Al5N4P (space group I-4m2), neutral P vacancy, 50-atom cell, from the pure elements
functional: DFT-PBEsol
defect formation enthalpy ΔH_f: -0.93 eV

Ti5NbCN5 (space group P3m1), neutral C_{i} defect, 48-atom cell, μ_i = μ_i(pure element)
functional: PET-MAD-S 1.6 (machine-learned potential)
defect formation enthalpy ΔH_f: 7.44 eV

MgVPd14 (space group P4/mmm), neutral Mg_{Pd} defect (site 1 of 5), 32-atom cell, μ_i = μ_i(pure element)
functional: DFT-PBEsol
defect formation enthalpy ΔH_f: -1.55 eV

InGaAl2S6 (space group C2/c), neutral In vacancy, 40-atom cell, from the pure elements
functional: DFT-r2SCAN
defect formation enthalpy ΔH_f: 4.82 eV

Cu2O3 (space group Cmmm), neutral Cu_{i} defect, Cu-rich limit, 30-atom supercell
functional: DFT (LDA)
remark: doubtful: it includes the strain energy of another functional's geometry
defect formation enthalpy ΔH_f: -0.15 eV

Pt3Cu4 (space group R3), neutral Vac_{Cu} defect (site 1 of 2), Pt-rich limit, 28-atom supercell
functional: DFT-HSE06
remark: doubtful: it includes the strain energy of another functional's geometry
defect formation enthalpy ΔH_f: 1.20 eV

BaIrZnIn (space group R3m), neutral Ba interstitial, 32-atom cell, from the pure elements
functional: MACE-MPA-0 (machine-learned potential)
defect formation enthalpy ΔH_f: 1.26 eV

CaMg2Cu2 (space group C2/m), neutral Mg_{Cu} defect, 45-atom cell, μ_i = μ_i(pure element)
functional: DFT-PBEsol
defect formation enthalpy ΔH_f: 0.69 eV

Pt4S3Te5 (space group P3m1), neutral Pt vacancy (site 4 of 4), 36-atom cell, from the pure elements
functional: HSE06+D3(BJ)
remark: doubtful: it includes the strain energy of another functional's geometry
defect formation enthalpy ΔH_f: 3.27 eV

Ga6PAs5 (space group P-4m2), neutral Ga vacancy (site 3 of 3), 24-atom cell, from the pure elements
functional: DFT-PBEsol
defect formation enthalpy ΔH_f: 3.66 eV

Ti5In (space group P-62m), neutral In_{Ti} defect (next to 2 In and 10 Ti), In-rich limit, 36-atom supercell
functional: r²SCAN+SOC
remark: doubtful: it includes the strain energy of another functional's geometry
defect formation enthalpy ΔH_f: -0.53 eV

Ca2HfPt4Ga3 (space group P-4m2), neutral Hf-on-Pt antisite (site 1 of 3), 30-atom cell, from the pure elements
functional: PET-OMat-S (machine-learned potential)
defect formation enthalpy ΔH_f: 1.44 eV

CoNi7 (space group P-6m2), neutral B_{i} defect, Ni-rich limit, 24-atom supercell
functional: DFT-HSE06
remark: doubtful: it includes the strain energy of another functional's geometry
defect formation enthalpy ΔH_f: -1.18 eV

TiPt2S3Se3 (space group Cm), neutral Se_{Pt} defect (next to 3 S and 3 Se), 27-atom cell, μ_i = μ_i(pure element)
functional: PET-OMat-S+D3(BJ) (machine-learned potential)
defect formation enthalpy ΔH_f: 1.71 eV

K2Sn2S5 (space group C2/c), neutral Vac_{S} defect (site 2 of 3), 36-atom cell, μ_i = μ_i(pure element)
functional: DFT-PBEsol
defect formation enthalpy ΔH_f: 1.19 eV

La3Ti4O12 (space group Amm2), neutral Vac_{O} defect (site 4 of 5), 38-atom cell, μ_i = μ_i(pure element)
functional: SevenNet-l3i5 (machine-learned potential)
defect formation enthalpy ΔH_f: 5.65 eV